Simulation summary

When ligand exchange between InCl<sub>3</sub> and SiH<sub>3</sub>N(CH<sub>3</sub>)<sub>2</sub> to give In(N(CH<sub>3</sub>)<sub>2</sub>)Cl<sub>2</sub> and SiH<sub>3</sub>Cl in the gas phase is calculated with PW6B95-D3(BJ)//ωB97X-D3(BJ) (remark: not checked against measurements), the ΔH of reaction at 298 K is 47.7 kJ mol⁻¹.